DFT results

crystal, system, theory, remark, NQCC C_Q for Ga-71 [MHz], EFG tensor asymmetry
a-InGaZnO4 (cooling rate 270 K/ps), "Ga atom (bonded to 4 O; 3.52 Å from the defect) at an O vacancy holding one H (charge +1; as H on metal; the missing O was bonded to 1 In and 2 Ga; nearest metals Ga at 1.8 Å, Ga at 2.0 Å, In at 2.5 Å, In at 3.2 Å and Zn at 3.2 Å)", r²SCAN, "such values missed their lab check; a learned potential made the glass; includes a lasting rearrangement of the glass; the sign means little, as η is near 1", -6.1, 1